First-principles data

Crystal	Space group	Method	Magnetization M [μB/atom]
ZrOsAs	P-62m	DFT (r2SCAN)	0.00